DFT results

Task: estimate the SCAN+rVV10 result for a Va_N⁰ center (next to 1 S and 1 V) in VS2N3Cl2 (#2) (relative to the pure elements, supercell of 32 atoms) (remark: doubtful: it includes the strain energy of another functional's geometry).
Answer: energy of formation -0.1 eV

Task: estimate the hybrid DFT (HSE06) result for a Vac_Se⁰ center in BaIn2S2Se2 (#66) (relative to the pure elements, supercell of 28 atoms) (remark: doubtful: it includes the strain energy of another functional's geometry).
Answer: energy of formation 2.7 eV

Q: What does DFT (PBEsol) give for a Ta_i⁰ center in K3Ta2PbO9 (#164) (relative to the pure elements, supercell of 30 atoms)?
A: The energy of formation is -4.8 eV.

Task: estimate the r2SCAN+D3(BJ) result for a Vac_Se⁰ center (site 2 of 4) in HfZr2TaSe8 (#12) (relative to the pure elements, supercell of 24 atoms).
Answer: energy of formation 3.8 eV